{"compound": "antiparallel bilayer of CdI2-type ZnBr2 on ZrS2 with its upper layer shifted 5/6 of the cell's long diagonal from AbC CbA stacking", "system": "strain-matched to a common lattice, stacking letters run upward with anion sites capitalized, AbC AcB falls at 1/3", "method": "r2SCAN+rVV10", "remark": "not checked against measurements", "relative energy ΔE (reference: AbC AcB stacking) [meV per unit cell]": 40.20, "interlayer gap Δz between the interfacial atomic planes [angstrom]": 3.484, "electrostatic potential step Δφ across the slab (vacuum above minus below) [mV]": 90.3}
{"compound": "antiparallel homobilayer of CdI2 in which the upper layer is offset from AbC CbA stacking by 1/6 of the long diagonal of the unit cell", "system": "sites lettered from the bottom, anions in capitals, AbC AcB is at 1/3", "method": "r2SCAN+rVV10", "remark": "not checked against measurements", "relative energy ΔE (reference: AbC AcB stacking) [meV per unit cell]": 46.80, "interlayer gap Δz between the interfacial atomic planes [angstrom]": 3.915, "electrostatic potential step Δφ across the slab (vacuum above minus below) [mV]": 0.8}